DFT results

[transition-state theory with Eckart tunneling on r2SCAN-D4//ωB97X-D3(BJ)] ligand-exchange pathway from MoO₂F₂ + BCl₃ to MoO₂ClF + BCl₂F in the gas phase (remark: not checked against measurements): log10 of the high-pressure-limit rate constant (cm³ molecule⁻¹ s⁻¹) at 100 °C = -16.5, log10 of the high-pressure-limit rate constant (cm³ molecule⁻¹ s⁻¹) at 200 °C = -16.1, log10 of the high-pressure-limit rate constant (cm³ molecule⁻¹ s⁻¹) at 300 °C = -15.8, log10 of the high-pressure-limit rate constant (cm³ molecule⁻¹ s⁻¹) at 400 °C = -15.5
[r2SCAN] amorphous mixed oxide of indium, gallium and zinc in the atomic proportions 3:2:1, O atom (bonded to 1 In and 2 Ga; 2.80 Å from the defect) at interstitial H (charge -1; as a hydroxyl; nearest metals Ga at 2.3 Å, Zn at 2.6 Å, In at 2.7 Å, Ga at 2.7 Å and Ga at 3.0 Å) (remark: such values missed their lab check; a learned potential made the glass; it may ionize in a larger cell; metals trap two of the electrons, and in HSE06 such forms are almost never as stable as charge +1): ¹⁷O NMR quadrupolar coupling parameter C_Q = 5.41 MHz, asymmetry η_Q of the quadrupole coupling tensor = 0.47